First-principles data

- hexagonal ScMn6Ge6 (P6/mmm, no. 191): DFT-r2SCAN shear modulus 101 GPa, Young's modulus 243 GPa, Poisson ratio 0.21, density 7.32 g/cm³, hydrostatic bulk modulus 139 GPa, universal anisotropy index 0.09
- orthorhombic Zr2Ru (Cmcm, no. 63): DFT-r2SCAN shear modulus 66.7 GPa, Young's modulus 173 GPa, Poisson ratio 0.29, density 8.23 g/cm³, hydrostatic bulk modulus 139 GPa, universal anisotropy index 0.33
- orthorhombic BiF3: DFT-r2SCAN shear modulus 37.9 GPa, Young's modulus 95.5 GPa, Poisson ratio 0.26, density 8.32 g/cm³, hydrostatic bulk modulus 65.1 GPa, universal anisotropy index 0.61; vs expt.: BiF3 (phase not stated): density 8.3 g/cm³
- monoclinic Ca5P8 (C2/m, no. 12): DFT-r2SCAN shear modulus 41.6 GPa, Young's modulus 100 GPa, Poisson ratio 0.20, density 2.54 g/cm³, hydrostatic bulk modulus 56.3 GPa, universal anisotropy index 0.24
- CaGa2Al6 (P4/mmm): DFT-r2SCAN shear modulus 40.0 GPa, Young's modulus 102 GPa, Poisson ratio 0.28, density 3.50 g/cm³, hydrostatic bulk modulus 75.6 GPa, universal anisotropy index 0.23
- cubic Zr3AlC (Pm-3m, no. 221): DFT-r2SCAN shear modulus 85.0 GPa, Young's modulus 213 GPa, Poisson ratio 0.25, density 5.63 g/cm³, hydrostatic bulk modulus 142 GPa, universal anisotropy index 0.22
- orthorhombic HfZr2Rh3 (Immm, no. 71): DFT-r2SCAN shear modulus 62.4 GPa, Young's modulus 168 GPa, Poisson ratio 0.34, density 10.4 g/cm³, hydrostatic bulk modulus 177 GPa, universal anisotropy index 0.50
- triclinic Mg4In3Sn2 (P-1, no. 2): DFT-r2SCAN shear modulus 14.3 GPa, Young's modulus 39.0 GPa, Poisson ratio 0.36, density 5.32 g/cm³, hydrostatic bulk modulus 47.0 GPa, universal anisotropy index 0.36
- orthorhombic ZnMnSiO4 (Cmcm, no. 63): r2SCAN+U shear modulus 57.9 GPa, Young's modulus 154 GPa, Poisson ratio 0.33, density 4.60 g/cm³, hydrostatic bulk modulus 150 GPa, universal anisotropy index 0.80
- cubic Cu6InO8Cl (Fm-3m, no. 225): DFT-r2SCAN shear modulus 54.0 GPa, Young's modulus 146 GPa, Poisson ratio 0.35, density 5.81 g/cm³, hydrostatic bulk modulus 165 GPa, universal anisotropy index 0.00
- monoclinic ordered CaHf0.5Ti0.5O3 (P21/c, no. 14): DFT-r2SCAN shear modulus 105 GPa, Young's modulus 263 GPa, Poisson ratio 0.26, density 5.61 g/cm³, hydrostatic bulk modulus 180 GPa, universal anisotropy index 0.06
- MgIrGe2 (Cmcm): DFT-r2SCAN shear modulus 60.5 GPa, Young's modulus 156 GPa, Poisson ratio 0.29, density 9.02 g/cm³, hydrostatic bulk modulus 125 GPa, universal anisotropy index 0.46
- hexagonal Mg3PdIn3Ge2 (P-62m, no. 189): DFT-r2SCAN shear modulus 24.9 GPa, Young's modulus 66.6 GPa, Poisson ratio 0.34, density 6.02 g/cm³, hydrostatic bulk modulus 67.0 GPa, universal anisotropy index 0.13
- hexagonal Y3Mg2Pt3 (P63/mcm, no. 193): DFT-r2SCAN shear modulus 27.7 GPa, Young's modulus 74.5 GPa, Poisson ratio 0.35, density 8.61 g/cm³, hydrostatic bulk modulus 80.2 GPa, universal anisotropy index 0.41
- V-phase Mg2Cu6Al5: DFT-r2SCAN shear modulus 68.2 GPa, Young's modulus 170 GPa, Poisson ratio 0.25, density 5.11 g/cm³, hydrostatic bulk modulus 113 GPa, universal anisotropy index 0.00
- Y4TeS3 (P63/mmc): DFT-r2SCAN shear modulus 46.4 GPa, Young's modulus 118 GPa, Poisson ratio 0.28, density 5.23 g/cm³, hydrostatic bulk modulus 88.3 GPa, universal anisotropy index 0.71